Calculated properties

We ran r2SCAN+rVV10 on the reaction F* + BF2* → BF3 (ligand's removal by a reducing agent's fragment; following BF3 → BF2* + F*; the grafted B is bonded to one Pt of the surface) on bare Pt(111) (1.07 nm² cell) (remark: its electronic state is in doubt; the saddle may be that of another motion) and found that its net Bader charge of the reacting B atom at the saddle point is 2.01 e and its net Bader charge of the reacting F atom at the saddle point is -0.59 e.